## K₂GeClBr₅ in I4mm
PET-OMat-S (machine-learned potential) results
lowest zone-center optical phonon frequency (negative if imaginary): -32.08 cm^-1

## ZnAlNSe in R3m
PBEsol+U results
lowest zone-center optical phonon frequency (negative if imaginary): 102.1 cm^-1

## Cd₃Mg₂Cu₂As₄ in P3̄m1
SevenNet-l3i5 (machine-learned potential) results
average volume per atom: 20.5 Å³ per atom

## Ag₅NiSn₂ in R3m
AM05 results
near-Fermi-level density of states (DOS, window half-width ≈ 0.2 eV): 0.356 states/eV per atom

## BeAg₂HfS₄ in I4̄2m
PET-MAD-S 1.6 (machine-learned potential) results
modulus of rigidity (Hill average): 13.62 GPa
Young's modulus (Voigt–Reuss–Hill average): 38.23 GPa
elastic stiffness constant C11: 80.62 GPa
elastic stiffness constant C12: 63.62 GPa
elastic stiffness constant C13: 55.92 GPa
elastic stiffness constant C33: 82.39 GPa

## CsZn₄P₂As in P4/mmm
DFT-LDA results
modulus of rigidity (Hill average): 32.12 GPa
Young's modulus (Voigt–Reuss–Hill average): 79.41 GPa
elastic stiffness constant C11: 117.6 GPa
elastic stiffness constant C12: 21.34 GPa
elastic stiffness constant C13: 28.83 GPa

## Zr₂N₂Te in Immm, +2% biaxial strain in the (001) plane
HSE06 hybrid DFT results
theoretical bandgap energy: 0.91 eV

## titanite-type CaGe₂O₅ in C2/c, +2.4% biaxial strain in the (100) plane
HSE06+BSE results
refractive index at 589 nm including excitonic effects: 1.925

## MgCdC₂N₄ in R3̄m
DFT (PBEsol) results
average volume per atom: 12.0 Å³ per atom

## GaSnO₃ in P3̄1m
DFT (PBEsol) results
elastic stiffness constant C13: 55.81 GPa
elastic stiffness constant C33: 141.1 GPa
elastic stiffness constant C44: 20.40 GPa
Poisson's ratio from the Hill-averaged bulk and shear moduli: 0.335
speed of sound (longitudinal, polycrystalline): 5.318 km s⁻¹
transverse sound velocity vt of the polycrystalline aggregate: 2.649 km s⁻¹

## HfZrTiNi₄As₃P in Pm, -2% biaxial strain in the (001) plane
r2SCAN meta-GGA results
cell parameter a: 6.142 angstrom
cell length b: 3.634 angstrom
length of lattice vector c: 7.243 angstrom
calculated density: 8.301 g/cm3
mean nearest-neighbour distance: 2.400 angstrom
distance from arsenic to the closest atom in its first coordination shell: 2.318 angstrom

## Zr5PtFe4 in P4/mmm, no spin
r2SCAN meta-GGA results
remark: doubtful: it includes the strain energy of another functional's geometry
relative energy vs. the run started from ferromagnetic order: 126.2 meV per Fe atom

## Y₂WMoGe₂C in Cm, +3% uniaxial strain along [001]
PET-OMAD-S (machine-learned potential) results
average volume per atom: 17.8 Å³ per atom

## PbTaNbO₆ in P1̄, P-1 order with 67% unlike pairs
DFT (PBEsol) results
remark: doubtful: it relaxed to a cell whose proportions differ from the given one's by over 8%
harmonic average of the effective mass of holes over crystal directions: 0.716 m0
energy relative to the ordered Cm structure: 1.121 meV/atom

## V₅Al₂C₃ in R3̄m
SevenNet-l3i5 (machine-learned potential) results
remark: without LO-TO splitting
highest-frequency Γ mode without LO–TO splitting: 641 cm^-1

## W2CrSe4Te2 in P3m1, +0.75% biaxial strain in the (0001) plane
GW (G0W0 from PBE) results
theoretical bandgap energy: 0.70 eV